First-principles data

compound & functional & remark & interface separation energy [J/m2] \\
\hline
cubic Au(111)/orthorhombic Cs2S3(110) interface & r2SCAN+rVV10 & this method failed a lab check: work of separation & 0.580 \\